Computed values

Crystal & Case & Method & Remark & Result \\
\hline
Pt impurity at the Σ5 (210)[001] symmetric tilt grain boundary in face-centered cubic Cu & area per solute atom of 0.86 nm² & DFT (PBEsol) & only its sign in r2SCAN was checked against measurements & Rice-Wang change in the work of separation per solute atom (negative if embrittling) (solute at its most stable site on either fracture surface) 0.23 eV \\
magnesium at the coincidence-lattice interface of rhodium (111) with the (0001) face of β-phase Si$_3$N$_4$ & one solute per 1.56 nm² of interface, lattice-matched at 25:3 surface cells with a 30° twist, mismatch strain of 2% and 2% taken up by Si$_3$N$_4$ & r2SCAN meta-GGA & this method missed its lab check; an idealized interface, with no sites tried inside the Si3N4; the host has moments that may be an artifact; the fracture surfaces are metastable & Rice-Wang change in the work of separation per solute atom (negative if embrittling) (solute on the Rh fracture surface) 0.19 eV; change in the work of separation per area (solute on the Rh fracture surface) 0.02 J/m² \\
substitutional Mn on Sc sites at the Al$_3$Sc(111)/TiN(111) interface (Ti-terminated TiN) & one solute per 0.87 nm² of interface, lattice-matched at 1:4 surface cells with a 0° twist, mismatch strain of -3.4% and -3.4% taken up by TiN & DFT (PBEsol) & the same calculation in r2SCAN missed its lab check; an idealized interface, with no sites tried inside the TiN; the conductor would break within itself first & Rice-Wang change in the work of separation per solute atom (negative if embrittling) (solute on the TiN fracture surface) 2.38 eV \\
Zr at the Rh(111)/3C-SiC(111) coincidence interface with Si-terminated SiC & one solute per 0.75 nm² of interface, lattice-matched at 4:3 surface cells with a 30° twist, mismatch strain of 0.7% and 0.7% taken up by SiC & DFT (PBEsol) & the same calculation in r2SCAN missed its lab check; an idealized interface, with no sites tried inside the SiC; the conductor would break within itself first; includes a transfer of charge that parted faces wouldn't have & Rice-Wang change in the work of separation per solute atom (negative if embrittling) (solute on the SiC fracture surface) 2.17 eV \\
Hf at the Σ3 (110) twist grain boundary in bcc Mo & one solute atom per 0.84 nm² & r2SCAN meta-GGA & only its sign was checked against measurements & Rice-Wang change in the work of separation per solute atom (negative if embrittling) (solute at its most stable site on either fracture surface) -0.72 eV; change in the work of separation per area (solute at its most stable site on either fracture surface) -0.14 J/m² \\
Rh at the coincidence-site-lattice interface Cu(111)/bcc Ta(110) & 0.78 nm² of interface per solute atom, supercell with 14:10 surface cells, rotation angle 10.2°, in-plane strains in Ta of 3.1% and -2.7% & RPBE & the same calculation in r2SCAN missed its lab check; an idealized interface, with no sites tried inside the Ta; the conductor would break within itself first & Rice-Wang change in the work of separation per solute atom (negative if embrittling) (solute on the Cu fracture surface) 0.97 eV \\
Ru substituting for Sc at the coincidence interface of Al3Sc(111) with Ru(0001) & 0.87 nm² of interface per solute atom, supercell with 3:13 surface cells, rotation angle 16.1°, in-plane strains in Ru of 2.7% and 2.7% & r2SCAN meta-GGA & this method missed its lab check; an idealized interface, with no sites tried inside the Ru; the conductor would break within itself first & Rice-Wang change in the work of separation per solute atom (negative if embrittling) (solute on the Ru fracture surface) 3.62 eV; change in the work of separation per area (solute on the Ru fracture surface) 0.67 J/m² \\
Si-terminated CoSi$_2$(111)/Ru(0001) coincidence interface with Mo on the Co site & 0.86 nm² of interface per solute atom, supercell with 7:13 surface cells, rotation angle 5.2°, in-plane strains in Ru of 2% and 2% & RPBE & the same calculation in r2SCAN missed its lab check; an idealized interface, with no sites tried inside the Ru; the conductor would break within itself first & Rice-Wang change in the work of separation per solute atom (negative if embrittling) (solute on the CoSi2 fracture surface) 1.03 eV \\
Mg at the coincidence-site-lattice interface Ir(111)/bcc Ta(110) & 0.77 nm² of interface per solute atom, supercell with 6:5 surface cells, rotation angle 19.5°, in-plane strains in Ta of 0.8% and -1.3% & r2SCAN meta-GGA & this method missed its lab check; an idealized interface, with no sites tried inside the Ta; the conductor would break within itself first & Rice-Wang change in the work of separation per solute atom (negative if embrittling) (solute on the Ir fracture surface) -0.69 eV; change in the work of separation per area (solute on the Ir fracture surface) -0.14 J/m² \\
Li segregated to the coincidence interface between Cu(111) and Ru(0001) & 0.72 nm² of interface per solute atom, supercell with 13:12 surface cells, rotation angle 16.1°, in-plane strains in Ru of -2.7% and -2.7% & RPBE & the same calculation in r2SCAN missed its lab check; an idealized interface, with no sites tried inside the Ru; the conductor would break within itself first & Rice-Wang change in the work of separation per solute atom (negative if embrittling) (solute on the Ru fracture surface) -0.55 eV \\
Ru substituting for Si at the coincidence interface of tetragonal MoSi2(110) with Si-terminated 3C-SiC(111) & one solute atom per 0.71 nm², matched at 4:9 surface cells, rotated by 0.1°, SiC strained by -2% and -2.3% & r2SCAN meta-GGA & this method missed its lab check; an idealized interface, with no sites tried inside the SiC; may not be fully relaxed & Rice-Wang change in the work of separation per solute atom (negative if embrittling) (solute on the MoSi2 fracture surface) -0.07 eV; change in the work of separation per area (solute on the MoSi2 fracture surface) -0.02 J/m² \\
Ni-site Cl substitution at the coincidence interface joining Pnma NiSi(010) to two-layer graphene & 1.13 nm² per solute atom, 4:21 coincidence of surface unit cells, 12.6° in-plane rotation, strain in graphene of 2.4% and 1% & r2SCAN+rVV10 & the same calculation in r2SCAN missed its lab check; an idealized interface, with no sites tried inside the graphene & Rice-Wang change in the work of separation per solute atom (negative if embrittling) (solute on the NiSi fracture surface) -1.04 eV; change in the work of separation per area (solute on the NiSi fracture surface) -0.15 J/m² \\